Crystal; Space group; System; Method; Work function Φ [eV]; expt.
Pt2MnAl; I4/mmm; (100) surface; DFT-r2SCAN; 4.77; -
C54-TiSi2(311) slab; -; -; DFT-PBEsol; 4.18; TiSi2 (Fddd): work function = 4 eV (approximate mid-value of reported values)
Ru2ZrY(210) slab; P4/mmm; -; DFT-PBEsol; 3.60; -
tetragonal Ta(310) slab; P42/mnm; -; DFT-r2SCAN; 4.07; Ta (Im-3m): work function = 4.2 eV (thermionic cathode)
Mg5SrGe2(130) slab; Immm; -; DFT-r2SCAN; 3.51; -
Ba3PdAs2; Pnma; (101) surface; DFT-r2SCAN; 2.05; -
Zn6Ru(331) slab; Fm-3m; -; DFT-r2SCAN; 4.12; -
AlCo3Si5(310) slab; C2/c; no spin; DFT-r2SCAN; 4.97; -
Ta11PtN12(01-12) slab; R32; -; DFT-r2SCAN; 4.44; -
CrMn2AlB4; Pmmm; (111) surface; DFT-r2SCAN; 4.83; -
ScPd4Au4; I4/mmm; (110) surface; DFT-r2SCAN; 4.91; -
ZrHf5N4(11-2) slab; C2/m; -; r2SCAN+rVV10; 3.28; -
BiInLi2(110) slab; Fm-3m; -; r2SCAN+rVV10; 3.59; -
CsCl-type PtSc(211) slab; -; -; DFT-r2SCAN; 3.41; -
Ru4Ti3Si(12-38) slab; R-3m; -; DFT-r2SCAN; 3.86; -
ZnRuTm(001) slab; Imma; -; DFT-r2SCAN; 3.50; -
CoMo2B2(112) slab; Immm; no spin; DFT-r2SCAN; 4.88; -
MoWV2(211) slab; Fm-3m; -; DFT-r2SCAN; 4.07; -
Mg4Sr3Ge4(121) slab; Immm; -; DFT-r2SCAN; 3.51; -
Ni2Pd; I4/mmm; (103) surface; DFT-r2SCAN; 4.76; -
Ta5Ge3(001) slab; I4/mcm; -; DFT-r2SCAN; 3.91; -
Cr3IrN; Pm-3m; (310) surface; DFT-r2SCAN; 4.09; -
Sn3PdSr(100) slab; I4mm; -; DFT-r2SCAN; 3.86; -
GaCu2Ba(10-17) slab; R-3m; -; r2SCAN+rVV10; 2.84; -
CsCl-type CoTi(111) slab; -; -; DFT-r2SCAN; 3.62; -
GaHf6N3; P21/m; (100) surface; DFT-r2SCAN; 3.87; -
FeZr6Te2(10-10) slab; P-62m; -; DFT-r2SCAN; 3.50; -
C15 Pt2Pr(311) slab; -; -; DFT-r2SCAN; 3.14; -
Al3Sc9O2(02-21) slab; P-3m1; -; r2SCAN+rVV10; 3.88; -
Al2Ga2Co3(0001) slab; R-3m; -; DFT-r2SCAN; 5.05; -
YGe2(021) slab; Cmcm; -; DFT-r2SCAN; 4.14; -
PdRh3La2NaGe3(112) slab; P-4m2; -; DFT-r2SCAN; 3.42; -